Calculated properties

SrSn₃Se₄ (Pm, No. 6) was studied in r²SCAN+rVV10, where its rms displacement along one axis at 298 K (Sr) equals 0.113 Å, its rms displacement along one axis at 298 K (Sn) equals 0.139 Å and its rms displacement along one axis at 298 K (Se) equals 0.113 Å. PbTeO3 (P41) was studied in r2SCAN, where its rms displacement along one axis at 298 K (Pb) equals 0.111 Å, its rms displacement along one axis at 298 K (Te) equals 0.093 Å and its rms displacement along one axis at 298 K (O) equals 0.127 Å. CdInAsS (R3m, No. 160) was studied in r²SCAN+rVV10, where its rms displacement along one axis at 298 K (Cd) equals 0.134 Å, its rms displacement along one axis at 298 K (In) equals 0.122 Å, its rms displacement along one axis at 298 K (As) equals 0.116 Å and its rms displacement along one axis at 298 K (S) equals 0.116 Å. Within r²SCAN+rVV10, bismuth oxyiodate (BiO(IO₃)) (Pca2₁, No. 29) is found to have a rms displacement along one axis at 298 K (Bi) of 0.085 Å, a rms displacement along one axis at 298 K (I) of 0.078 Å and a rms displacement along one axis at 298 K (O) of 0.111 Å. Within r²SCAN+rVV10, Cu₂CdGeTeSe₃ (Cm, No. 8) is found to have a rms displacement along one axis at 298 K (Cu) of 0.138 Å, a rms displacement along one axis at 298 K (Cd) of 0.134 Å, a rms displacement along one axis at 298 K (Ge) of 0.098 Å, a rms displacement along one axis at 298 K (Te) of 0.108 Å and a rms displacement along one axis at 298 K (Se) of 0.108 Å. Within r2SCAN, CuPtF₆ (Cc, No. 9) is found to have a rms displacement along one axis at 298 K (Cu) of 0.091 Å, a rms displacement along one axis at 298 K (Pt) of 0.083 Å and a rms displacement along one axis at 298 K (F) of 0.114 Å. Within r²SCAN+U, LaNiTeO₆ (C2, No. 5) is found to have a rms displacement along one axis at 298 K (La) of 0.079 Å, a rms displacement along one axis at 298 K (Ni) of 0.066 Å, a rms displacement along one axis at 298 K (Te) of 0.062 Å and a rms displacement along one axis at 298 K (O) of 0.088 Å. C40 niobium disilicide was studied in r2SCAN, where its rms displacement along one axis at 298 K (Nb) equals 0.048 Å and its rms displacement along one axis at 298 K (Si) equals 0.065 Å. Within r²SCAN+U+rVV10, CrRhBr6 (C2) is found to have a rms displacement along one axis at 298 K (Cr) of 0.103 Å, a rms displacement along one axis at 298 K (Rh) of 0.096 Å and a rms displacement along one axis at 298 K (Br) of 0.119 Å. CuPtWO₆ (Pc, No. 7) was studied in r2SCAN, where its rms displacement along one axis at 298 K (Cu) equals 0.070 Å, its rms displacement along one axis at 298 K (Pt) equals 0.053 Å, its rms displacement along one axis at 298 K (W) equals 0.054 Å and its rms displacement along one axis at 298 K (O) equals 0.078 Å. PtSe₂F (P1̄, No. 2) was studied in r²SCAN+rVV10, where its rms displacement along one axis at 298 K (Pt) equals 0.082 Å, its rms displacement along one axis at 298 K (Se) equals 0.090 Å and its rms displacement along one axis at 298 K (F) equals 0.143 Å. BaLaCuO₄ (I4mm, No. 107) was studied in r2SCAN, where its rms displacement along one axis at 298 K (Ba) equals 0.071 Å, its rms displacement along one axis at 298 K (La) equals 0.072 Å, its rms displacement along one axis at 298 K (Cu) equals 0.067 Å and its rms displacement along one axis at 298 K (O) equals 0.092 Å. Within r2SCAN, ordered AgAlSe₁.₅S₀.₅ (C2, No. 5) is found to have a rms displacement along one axis at 298 K (Ag) of 0.177 Å, a rms displacement along one axis at 298 K (Al) of 0.107 Å, a rms displacement along one axis at 298 K (Se) of 0.118 Å and a rms displacement along one axis at 298 K (S) of 0.116 Å. Within r2SCAN, ferroelectric LiTaO3 (R3c) is found to have a rms displacement along one axis at 298 K (Li) of 0.120 Å, a rms displacement along one axis at 298 K (Ta) of 0.057 Å and a rms displacement along one axis at 298 K (O) of 0.076 Å. HAsTeO5 (P21/c) was studied in r²SCAN+rVV10, where its rms displacement along one axis at 298 K (H) equals 0.156 Å, its rms displacement along one axis at 298 K (As) equals 0.089 Å, its rms displacement along one axis at 298 K (Te) equals 0.087 Å and its rms displacement along one axis at 298 K (O) equals 0.117 Å. Ni₂ZrSnO₆ (R3, No. 146) was studied in r²SCAN+U, where its rms displacement along one axis at 298 K (Ni) equals 0.066 Å, its rms displacement along one axis at 298 K (Zr) equals 0.060 Å, its rms displacement along one axis at 298 K (Sn) equals 0.056 Å and its rms displacement along one axis at 298 K (O) equals 0.072 Å. Within r2SCAN, KSn(SO₄)F (P1̄, No. 2) is found to have a rms displacement along one axis at 298 K (K) of 0.147 Å, a rms displacement along one axis at 298 K (Sn) of 0.128 Å, a rms displacement along one axis at 298 K (S) of 0.122 Å, a rms displacement along one axis at 298 K (O) of 0.161 Å and a rms displacement along one axis at 298 K (F) of 0.143 Å. Within r²SCAN+rVV10, gold(II) sulfate (AuSO₄) (P1̄, No. 2) is found to have a rms displacement along one axis at 298 K (Au) of 0.129 Å, a rms displacement along one axis at 298 K (S) of 0.124 Å and a rms displacement along one axis at 298 K (O) of 0.151 Å. Within r²SCAN+rVV10, Rb₂HgSnTe₄ (I4̄2m, No. 121) is found to have a rms displacement along one axis at 298 K (Rb) of 0.154 Å, a rms displacement along one axis at 298 K (Hg) of 0.175 Å, a rms displacement along one axis at 298 K (Sn) of 0.127 Å and a rms displacement along one axis at 298 K (Te) of 0.134 Å. ordered CdGeAs₀.₅P₁.₅ (C2, No. 5) was studied in r2SCAN, where its rms displacement along one axis at 298 K (Cd) equals 0.115 Å, its rms displacement along one axis at 298 K (Ge) equals 0.087 Å, its rms displacement along one axis at 298 K (As) equals 0.093 Å and its rms displacement along one axis at 298 K (P) equals 0.092 Å. Within r²SCAN+rVV10, YAuTe2 (R3m) is found to have a rms displacement along one axis at 298 K (Y) of 0.116 Å, a rms displacement along one axis at 298 K (Au) of 0.142 Å and a rms displacement along one axis at 298 K (Te) of 0.114 Å. Within r²SCAN+rVV10, TeF4 (P212121) is found to have a rms displacement along one axis at 298 K (Te) of 0.115 Å and a rms displacement along one axis at 298 K (F) of 0.158 Å. Within r2SCAN, AgCuPS₄ (I4̄, No. 82) is found to have a rms displacement along one axis at 298 K (Ag) of 0.176 Å, a rms displacement along one axis at 298 K (Cu) of 0.134 Å, a rms displacement along one axis at 298 K (P) of 0.109 Å and a rms displacement along one axis at 298 K (S) of 0.133 Å. MgSnSb₂ (I4̄2d, No. 122) was studied in r²SCAN+rVV10, where its rms displacement along one axis at 298 K (Mg) equals 0.143 Å, its rms displacement along one axis at 298 K (Sn) equals 0.123 Å and its rms displacement along one axis at 298 K (Sb) equals 0.125 Å. Within r2SCAN, C40 tantalum disilicide is found to have a rms displacement along one axis at 298 K (Ta) of 0.046 Å and a rms displacement along one axis at 298 K (Si) of 0.063 Å. AtCl₃ (Cmc2₁, No. 36) was studied in r²SCAN+rVV10, where its rms displacement along one axis at 298 K (At) equals 0.150 Å and its rms displacement along one axis at 298 K (Cl) equals 0.195 Å. Within r2SCAN, Cu₂MgSiTeSe₃ (Cm, No. 8) is found to have a rms displacement along one axis at 298 K (Cu) of 0.135 Å, a rms displacement along one axis at 298 K (Mg) of 0.126 Å, a rms displacement along one axis at 298 K (Si) of 0.094 Å, a rms displacement along one axis at 298 K (Te) of 0.104 Å and a rms displacement along one axis at 298 K (Se) of 0.102 Å. Within r²SCAN+rVV10, Hg₂CdTe₂S (Cmc2₁, No. 36) is found to have a rms displacement along one axis at 298 K (Hg) of 0.201 Å, a rms displacement along one axis at 298 K (Cd) of 0.158 Å, a rms displacement along one axis at 298 K (Te) of 0.151 Å and a rms displacement along one axis at 298 K (S) of 0.134 Å. Within r²SCAN+rVV10, ZnInGaTe₂Se₂ (P1, No. 1) is found to have a rms displacement along one axis at 298 K (Zn) of 0.123 Å, a rms displacement along one axis at 298 K (In) of 0.115 Å, a rms displacement along one axis at 298 K (Ga) of 0.117 Å, a rms displacement along one axis at 298 K (Te) of 0.112 Å and a rms displacement along one axis at 298 K (Se) of 0.112 Å. Within r2SCAN, magnesium sulfide (MgS) (P6₃mc, No. 186) is found to have a rms displacement along one axis at 298 K (Mg) of 0.111 Å and a rms displacement along one axis at 298 K (S) of 0.105 Å. Within r2SCAN, Cu₂ZnSiTe₂Se₂ (C2, No. 5) is found to have a rms displacement along one axis at 298 K (Cu) of 0.126 Å, a rms displacement along one axis at 298 K (Zn) of 0.117 Å, a rms displacement along one axis at 298 K (Si) of 0.092 Å, a rms displacement along one axis at 298 K (Te) of 0.096 Å and a rms displacement along one axis at 298 K (Se) of 0.097 Å. Within r2SCAN, cuprous aluminum tetrachloride (CuAlCl₄) (P4̄2c, No. 112) is found to have a rms displacement along one axis at 298 K (Cu) of 0.191 Å, a rms displacement along one axis at 298 K (Al) of 0.142 Å and a rms displacement along one axis at 298 K (Cl) of 0.171 Å.